HISS+SOC gives the ThNiAl (101̄0) surface in No. 189 (6.0 Å thick film) a calculated band gap of 0.00 eV.
r2SCAN meta-GGA gives the (110) surface of Mg4In3Ga in P4/mmm (6.8 Å film) a calculated band gap of 0.00 eV.